Computed values

r²SCAN run on wurtzite GaN (P63mc), Be on Ga's site next to Be on Ga's site, charge -1, Cs symmetry, local vibrational mode: the 3rd highest of 9, mainly a stretch of N-Be, in a phonon gap (remark: its lab check passed, but had no case like this) finished: harmonic wavenumber shift Δν for ¹⁵N-for-¹⁴N substitution at one nitrogen atom 1.84 Å from the defect's beryllium = -7.7 cm^-1